Task: estimate the DFT-PBEsol result for Mn at the Σ5 (001) twist GB in bcc Mo (area per solute atom of 0.99 nm²) (remark: the same calculation in r2SCAN missed its lab check).
Answer: E$_{seg}$ at the most favorable segregation site, relative to a substitutional site in bulk Mo (negative if bound) -0.74 eV